| Formula | Space group | System | Method | Remark | Result |
|---|---|---|---|---|---|
| cubic AlAs | F-43m, no. 216 | C_As at the Al core of the 90° Shockley partial dislocation, Burgers vector 1/6⟨112⟩, line along ⟨110⟩, glide plane (111), core structure: glide set, with the double-period reconstruction, one defect per 16.1 Å of line | r2SCAN | not checked against measurements; includes the potential of a charged line, which depends on the cell | transition level above the bulk valence band (+1/0, at the core) 1.11 eV; transition level above the bulk valence band (0/-1, at the core) 1.25 eV |
| monoclinic Ga2O3 | - | Cl_{O}–Zn_{Ga}, charge state +1, S = 1/2, at the Ga site coordinated by 4 O (mean bond length 1.84 Å) and the O site coordinated by 3 Ga (mean bond length 1.91 Å), approximately C1 symmetry | DD-PBE0 on HSE06 geometries | - | net spin on all the Cl atoms 0.00 electrons; net spin on all the Ga atoms -0.02 electrons; net spin on all the O atoms 1.02 electrons; net spin on all the Zn atoms 0.00 electrons |
| CH3CCH2 adsorbate on Ni2Al3(10-11), Al-terminated | - | - | RPBE//rev-vdW-DF2 | the same calculation in rev-vdW-DF2 missed its lab check | formation energy (against CH4(g) and H2(g)) 3.10 eV |
| amorphous In-Ga oxide (In:Ga = 1:2) | - | O atom (bonded to 1 In and 2 Ga; 3.06 Å from the defect) at interstitial H (charge +1; as a hydroxyl; nearest metals Ga at 2.2 Å, Ga at 2.4 Å, Ga at 2.7 Å, Ga at 2.7 Å and Ga at 2.8 Å) | r2SCAN | such values missed their lab check; a learned potential made the glass; includes a lasting rearrangement of the glass | quadrupole coupling C_Q of ¹⁷O 5.16 MHz; field-gradient asymmetry η 0.48 |
| amorphous InGaZnO4 | - | O atom (bonded to 4 In; 2.67 Å from the defect) at an O vacancy with one H 2.7 Å away (charge -1; as H on metal; the missing O was bonded to 1 In and 2 Zn; the metals nearest to the vacant site are Zn at 1.2 Å, Zn at 1.8 Å, In at 2.3 Å, Ga at 2.9 Å and Ga at 2.9 Å) | r2SCAN | not checked against measurements; a learned potential made the glass; metals trap two of the electrons, and in HSE06 such forms are almost never as stable as charge +1; without the cell's charged background, about 0.2 eV higher per unit of positive charge; with the core hole its sign may differ | initial-state O 1s binding-energy shift (relative to its element's mean in the defect-free film) -0.28 eV; initial-state O 1s binding-energy shift (relative to the same atom without the defect) -0.28 eV |
| hydroxylated m-HfO2(-111) with 2.3 terminal and 2.3 bridging OH per nm² | - | reaction O-H* + ZnMe2 → O-ZnMe* + CH4 (first ligand exchange), slab area 1.31 nm² per cell | r2SCAN+rVV10 | the reference surface relaxed to a lower form | highest occupied level of the slab (after the step, with any gaseous product gone, relative to vacuum) -6.28 eV; lowest unoccupied level of the slab (after the step, with any gaseous product gone, relative to vacuum) -1.76 eV; change in the cell's outward dipole (after the step, with any gaseous product gone, from the surface before the step) 0.17 e Å |
| reaction Ir(MeCp)(cod)* → Ir(cyclo[CCH2CH2CHCHCH2CH2CH])(MeCp)* + H* on Ir(211) precovered with 7.7 NH per nm² | - | 1.82 nm² cell, cod: 1,5-cyclooctadiene | RPBE//rev-vdW-DF2 | DFT didn't follow the whole path; the reactant is unbound in this method, so this means little | activation barrier from the adsorbed reactant 3.78 eV |
| acidic hydrolysis of the SiC or SiCO cluster model Si(OH)3-CH2Si(OH)3 at its Si–C bond by H3O⁺ in the aqueous phase | - | with 3 extra water molecules treated explicitly, 1 mol L⁻¹ etchant, via a dissociative pathway | PBE0-D3(BJ)/SMD//B3LYP-D4 | this method missed its lab check; probably too high, as the hydronium must stay beside the bond | Gibbs energy of the reactant complex relative to the separated reactants (25 °C) 21.9 kJ/mol; Gibbs energy of the first transition state relative to the separated reactants (H transfer, 25 °C) 152.7 kJ/mol; Gibbs energy of the first intermediate relative to the separated reactants (with the bond whole, 25 °C) 129.0 kJ/mol; Gibbs energy of the second transition state relative to the separated reactants (Si-C breaks and H transfer, 25 °C) 145.9 kJ/mol; Gibbs energy of the second intermediate relative to the separated reactants (with the bond broken and nothing in its place, 25 °C) 132.4 kJ/mol; Gibbs energy of the product complex relative to the separated reactants (25 °C) -52.1 kJ/mol |
| the gas-phase protolysis WO2Cl2 + HBr → WO2BrCl + HCl | - | - | CCSD(T)//ωB97X-D3(BJ) | the same calculation in ωB97M-V missed its lab check on transition metals' reaction enthalpies | reaction enthalpy at 298 K -5.0 kJ/mol |
| amorphous Ga-Zn mixed oxide with a molar Ga-to-Zn ratio of 1:1 | - | Ga atom (with a share of the trapped electrons; neighbours O at 1.87, 1.88 and 1.98 Å; nearest metal Ga at 2.54 Å; 2.83 Å from the defect) at interstitial H (charge -1; as a hydroxyl; nearest metals Ga at 2.4 Å, Ga at 2.6 Å, Zn at 2.7 Å, Ga at 2.8 Å and Ga at 2.8 Å) | r2SCAN | a learned potential made the glass; metals trap two of the electrons | gain of s electrons in the atom's sphere (relative to the same atom without the defect) 0.10 |
| the reaction SiHCl3* → SiCl3* + H* on Si-terminated NbSi2(10-12) precovered with 9.1 Cl per nm² | - | 1.53 nm² cell | optB88-vdW//rev-vdW-DF2 | the same calculation in rev-vdW-DF2 missed its lab check on clean surfaces' barriers; the surface itself rearranges; the layer rearranges into a lower form than its reference; an adsorbed state may be short-lived; the layer has a lower arrangement that the search missed; counts from the reactant's rearranged layer; the top may be too high, as its layer is in a higher form than the reactant's; the search may have missed a lower arrangement of the layer; may include a further rebuilding of the surface | activation barrier from the adsorbed reactant 1.91 eV |
| α-Al2O3 | - | C_{O}–C_{O}, charge 0, spin 1, about C1 symmetry, nucleus: Al with 3 O at 1.77 to 1.83 Å and 2 C at 1.94 to 1.98 Å, 1.94 Å from the atom with the most spin | PBEsol on HSE06 geometries | the isotropic part lacks core polarization | isotropic ²⁷Al hyperfine coupling a 11.2 MHz; axial ²⁷Al hyperfine coupling b (A∥ = a + 2b) 6.65 MHz |